rVV10 run on V2NbMoTe8 in Pmm2, orthorhombic, neutral vanadium interstitial, 24 atoms/cell (remark: doubtful) finished: DOS within ~0.4 eV of E_F = 0.631 states/eV per atom, spin polarization near E_F = -21.97 %, net spin magnetisation per cell = 2.727 Bohr magnetons, largest on-site spin moment = 1.137 Bohr magnetons